| compound | space group | theory | volume [Å³/atom] |
|---|---|---|---|
| CuHg2AlTe4 | Pmn21 | HSE | 31.2 |
| CFTi2 | R-3m, no. 166 | r²SCAN | 11.3 |
| La3O3S | R-3 | r²SCAN | 21.1 |
| Ir3SiY2 | R-3m, no. 166 | r²SCAN | 17.3 |
| CsLiS2Zn | I-4m2, no. 119 | HSE | 23.4 |
| tetragonal spinel cobalt manganite | - | r2SCAN+U | 10.9 |
| O7V3Zn | Pnma, no. 62 | r²SCAN | 12.2 |
| Cd3STe2 | Imm2, no. 44 | r2SCAN+rVV10 | 31.1 |
| In2Mg3Se6 | R3, no. 146 | r2SCAN+rVV10 | 27.7 |
| ordered Zr0.5Ti0.5N | R-3m, no. 166 | r²SCAN | 10.8 |
| HfN3Sc2 | P-3m1, no. 164 | r²SCAN | 11.4 |
| Li2Sr2Zn | C2/c | r2SCAN+rVV10 | 30.6 |
| GaNOZn | Pmc21, no. 26 | r²SCAN | 11.7 |
| GaCr4Te8 | F-43m | r²SCAN | 27.8 |
| Ir2Mn | I4/mmm, no. 139 | r2SCAN+rVV10 | 13.7 |
| Ag2CaKTe4 | I4mm, no. 107 | r2SCAN+rVV10 | 28.5 |